Calculated properties

crystal  space group  case  method  remark  result
the reaction HI* → H* + I* on Ni/Si-terminated NiSi(111) precovered with 6.0 I per nm²  -  1.16 nm² cell  optB88-vdW//rev-vdW-DF2  not checked against measurements; an adsorbed state may be short-lived; the surface itself rearranges; the layer rearranges into a higher form than its reference, and a lower one may exist  ΔE_rxn (species adsorbed separately) -0.30 eV
Al(N(CH3)2)2(dmap) adsorbed on Al-terminated Ni2Al3(10-11)  -  dmap: 1-dimethylamino-2-propoxide  detailed balance with unit sticking on RPBE//rev-vdW-DF2  the same calculation in rev-vdW-DF2 missed its lab check on binding energies  log10 k_des (s⁻¹) at 200 °C 9.9; log10 k_des (s⁻¹) at 300 °C 11.7; log10 k_des (s⁻¹) at 400 °C 12.9
isolated Ni adatom on Ag(111) under 3% biaxial tensile strain  -  -  r2SCAN+rVV10  this method missed its lab check on metal adatoms  energy change on adsorbing an isolated atom on the surface (negative if bound) -2.631 eV
Pb-doped Si3Ge (P-4m2, 1.5×10²¹ cm⁻³, 4.17% of Si sites substituted)  -  ordered alloy, neutral dopants (periodic supercell), site neighbored by 2 Si and 2 Ge, pristine r2SCAN lattice, site symmetry mm2  r²SCAN  not checked against measurements; another form is close in energy, and other methods may prefer it  ⟨dNN⟩ around Pb 2.593 Å; shortest Pb nearest-neighbor distance 2.575 Å; largest first-shell Pb–neighbor separation 2.610 Å; Pb displacement from the substitutional site 0.00 Å; average nearest-neighbor distance of the replaced atom in the undoped crystal 2.379 Å; average linear lattice strain if the cell were allowed to relax 0.766 %
amorphous indium zinc oxide with an atomic In:Zn ratio of 1:3  -  In atom (with a share of the trapped electrons; neighbours O at 2.14, 2.18, 2.26 and 2.41 Å; nearest metal In at 2.93 Å; 2.09 Å from the defect) at an O vacancy (charge 0; the missing O was bonded to 2 In and 1 Zn; nearest metals In at 2.0 Å, In at 2.1 Å, Zn at 2.6 Å, Zn at 2.8 Å and Zn at 3.4 Å)  HSE06 ΔSCF on r2SCAN geometries  not checked against measurements; a learned potential made the glass; it may ionize in a larger cell  In 3d core-level binding energy shift relative to the In average in the defect-free film -0.62 eV
the reaction Al(CH3)2(Cp)* → Al(CH3)2* + (Cp)* on Al/Co-terminated CoAl(110)  -  -  harmonic transition-state theory on r2SCAN+rVV10//rev-vdW-DF2  the same calculation in rev-vdW-DF2 missed its lab check on barriers; an adsorbate's ring lies on the surface, and has nearly left its metal; a lower path, on which other bonds change too, may exist; the slab's lower magnetic state isn't used; further bonds break past the saddle  base-10 logarithm of the forward reaction rate constant in s⁻¹ at 200 °C 10.6; base-10 logarithm of the forward reaction rate constant in s⁻¹ at 300 °C 10.9; base-10 logarithm of the forward reaction rate constant in s⁻¹ at 400 °C 11.2
zircon-type hafnium silicate  -  B substituting for Si complexed with a vacant O site, charge 0, Cs symmetry, local vibrational mode: the 2nd highest of 2  r²SCAN  its lab check passed, but had no case like this; may lie within the host's longitudinal optical band  change in harmonic wavenumber when the defect's boron-11 atom is replaced by boron-10 30.3 cm-1
beta-Si3N4  P63/m  Ge on Si's site next to interstitial H, net spin 0 μB at charge +1 and 1 μB at charge 0  DD-r2SCAN  it has rearranged away from the named sites; one charge is never the lowest (negative U); one vibration describes it poorly; such values missed their lab check  SHR in charge state +1, from the geometry of charge state 0 69; effective phonon energy ħΩ in charge state +1, along the +1/0 configuration coordinate 46 meV; effective phonon energy ħΩ in charge state 0, along the +1/0 configuration coordinate 42 meV; emission FWHM at 0 K for hole capture in charge state 0 0.43 eV
single Re atom on Te-deficient freestanding monolayer 1H-MoTe2, one Te atom removed from the top surface  -  as adsorbed, incident from above, supercell with 62 atoms in the sheet  HSE06+rVV10 on r2SCAN+rVV10 geometries  -  ε_HOMO relative to E_vac on the atom's side -5.17 eV; LUMO energy referenced to vacuum at the atom-bearing face -4.30 eV
CuAu-I ordered In0.5Ga0.5As  -  Ag substituting for Ga, spin magnetic moments of 1 and 0 μB in charge states -1 and -2, respectively  HSE06  from an extrapolated curve; such barriers missed their lab check, and real ones can be far lower  classical barrier to hole trapping by the defect in charge state -2, from configuration-coordinate curves 0.48 eV
the reaction Ru(dmpd)2* → Ru(CH3C(CH)CHC(CH2)CH3)(dmpd)* + H* on Ru(10-15) precovered with 5.9 CO per nm²  -  1.69 nm² cell, dmpd: 2,4-dimethylpentadienyl  rev-vdW-DF2  this method missed its lab check on clean surfaces' barriers; it binds differently on the clean surface  transition-state destabilisation relative to the clean surface, both energies referenced to the gas (positive = less stable) 1.15 eV
gaseous HfFCl3  -  name: trichlorofluorohafnium  binary-encounter-Bethe (BEB) theory on G0W0 levels//ωB97X-D3(BJ)  not checked against measurements  Maxwellian-averaged ionization rate coefficient at an electron temperature of 2 eV 1.8e-16 m³/s; Maxwellian-averaged ionization rate coefficient at an electron temperature of 3 eV 2e-15 m³/s; Maxwellian-averaged ionization rate coefficient at an electron temperature of 5 eV 1.6e-14 m³/s; Maxwellian-averaged ionization rate coefficient at an electron temperature of 10 eV 9.5e-14 m³/s
H* on Al/Rh-terminated RhAl(110) with 5.9 AlCl* per nm²  -  cell cross-section 1.01 nm^2  rev-vdW-DF2  -  net atoms-in-molecules (AIM) charge of the adsorbate -0.31 e; work function shift upon adsorption -0.08 eV; highest-frequency harmonic mode of the adsorbate 1052 cm-1
mono-H-terminated Si(100)-(2×1) (one H bonded to each dimer atom)  -  etch step F2(g) → 2 F (together on a further Si), with the surface's Si-Si and Si-H parted, and Si-H formed (the first reaction of F2 near the Si-Si dimer bond of (*Si)2(*SiH)SiF), 1.18 nm^2 surface supercell  r2SCAN+rVV10  this method missed its lab check on barriers; another bond may react more easily; other bonds change too; the saddle may be that of another motion  Ea,rev 7.39 eV
reaction Rh(C2H4)2(acac)* → Rh(C2H4)(acac)* + C2H4* on Rh(111) precovered with 1.3 acac per nm²  -  1.57 nm² cell, acac: acetylacetonate  rev-vdW-DF2  this method missed its lab check on clean surfaces' barriers; DFT didn't follow the whole path  forward barrier Ea,fwd, referenced to the adsorbed reactant 0.57 eV; ETS relative to the gas-phase reactant -1.73 eV
4H-silicon carbide  #186  Pt substituting for Si, 4H polytype, charge 0, spin 1, on the hexagonal site of Si, about Cs symmetry, nucleus: C with 3 Si at 1.85 to 1.90 Å and 1 Pt at 2.03 Å, 2.03 Å from the atom with the most spin, mean of 2 alike  DD-PBE0 on HSE06 geometries  the ground state is unsure  A_iso(¹³C) 2.84 MHz; dipolar ¹³C hyperfine coupling constant T (A∥ = a_iso + 2T) 4.58 MHz; spin density integrated over the atom's Voronoi cell 0.136 electrons
hydroxylated monoclinic ZrO2(001), with 7.5 bridging OH per nm², after replacing 3.7 OH per nm² by Cl  -  1.07 nm² cell  r2SCAN+rVV10  -  Ev of the slab's upper half relative to E_vac -7.55 eV; lowest empty level of the top half of the slab, measured from vacuum -3.56 eV
aqueous reaction ZrF3-OSi(OH)3 + F⁻ (Zr–O cleavage, Zr silicate cluster model)  -  3 added explicit waters, c(etchant) = 1 mol/L, via initial addition of the new group to the metal  r2SCAN-D4/SMD//B3LYP-D4  this method missed its lab check; no saddle was found, so a constrained structure stands in for it; includes the metal's uptake of water; the metal may hold too few waters; forms with a further bridge, which can be much lower, were left out  Gibbs free energy of TS3 (Zr-O bond cleavage) relative to the separated reactants at 25 °C -62.5 kJ mol⁻¹
hydroxylated alpha-Al2O3 (0001) surface with 15.3 bridging OH groups per square nanometre  -  reaction O-H* + (O)2TiCl2* → (O)3TiCl* + HCl (later ligand exchange; following O-H* + TiCl4 → O-TiCl3* + HCl and then O-H* + O-TiCl3* → (O)2TiCl2* + HCl; the grafted Ti is bonded to two O and one OH of the surface), periodic surface cell, 1.37 nm²  r2SCAN+rVV10  the saddle covers only part of the step  ΔZPE‡ -0.06 eV
AlN with dual cation substitution by Ca (16.7%) and Hf (16.7%) in the layered-hexagonal (h-BN-type) phase, layers held planar  -  wz (0001) in-plane lattice, ε∥ = +2%, 1 SQS, Al32Ca8Hf8N48  r2SCAN+rVV10  -  volume per cation 22.24 Å^3; ratio of lattice constants c/a 1.349; half the trace of the in-plane stress tensor (tensile positive) -13.1 GPa
dissociation of adsorbed N2H4 into adsorbed NH2NH and H on F-precovered Ir(111) (7.8 F atoms per nm²)  -  cell cross-section 1.03 nm^2  harmonic transition-state theory on optB88-vdW//rev-vdW-DF2  the same calculation in rev-vdW-DF2 missed its lab check on clean surfaces' barriers; the barrier may be too high, as the path starts above the reactants' lowest state  base-10 logarithm of the forward reaction rate constant in s⁻¹ at 200 °C -4.2; base-10 logarithm of the forward reaction rate constant in s⁻¹ at 300 °C -1.1; base-10 logarithm of the forward reaction rate constant in s⁻¹ at 400 °C 1.0
ordered Hf0.5Zr0.5O2  #7  Sc substituting for Hf complexed with Y substituting for Zr, ordered phase of the alloy, minimum-energy defect configuration at each q  HSE06  the pair may not be bound; not checked against measurements  relaxation volume for q = -2, EF at the VBM 7.9 Å^3; relaxation volume of the defect with charge -2, electron chemical potential at the CBM 4.4 Å^3; biaxial strain coefficient of the formation energy ((001) plane, tensile strain positive) in charge state -2, Fermi energy at the valence-band maximum -125 meV/%; ∂E_form/∂ε for [100] uniaxial loading with free lateral relaxation, tensile strain positive, charge -2, Fermi energy at the VBM 13 meV/%
monoclinic hafnium oxide  #14  Nb substituting for Hf complexed with interstitial H, charge +1, spin 1/2, about C1 symmetry, nucleus: Hf with 7 O at 2.04 to 2.24 Å, 3.41 Å from the atom with the most spin  PBEsol on HSE06 geometries  hardly checked against measurements for such a metal; the isotropic part lacks core polarization  ¹⁷⁷Hf Fermi contact hyperfine interaction 9.85 MHz; ¹⁷⁷Hf dipolar HFC A_dip (A∥ = A_iso + 2A_dip) 0.29 MHz
RuAl (ruthenium aluminide)  #221  Ge diffusing by the vacancy mechanism, starting from Ge_Ru + V_Ru, lowest-energy pair with Ge moved to the Al site  PBEsol on r2SCAN geometries  not checked against measurements; an upper bound; activation energies built on it missed their lab check  barrier to long-range 3D migration 2.39 eV; highest saddle-point energy for solute jumps, relative to the most stable solute–vacancy pair 1.72 eV